Simulation summary

Calculations on orthorhombic lanthanum indate (space group #62) with PBEsol yield a lowest ω_opt(Γ) (< 0 if imaginary) of 66.99 cm⁻¹, an average ε∞ of 4.949 and a static refractive index n(0) averaged over directions of 2.225.

With r²SCAN, we obtain for ZrNbMo4 (space group P-3m1) a lowest ω_opt(Γ) (< 0 if imaginary) of 160.4 cm⁻¹.